Simulation summary

BaSrRhO<sub>3</sub> (C2/m) was studied in HSE06 (remark: doubtful: it includes the strain energy of another functional's geometry), where its heat of formation equals -2.05 eV per atom.
Ta<sub>4</sub>Pt (I4/m) was studied in r²SCAN+D3(BJ)+SOC, where its heat of formation equals -0.31 eV per atom.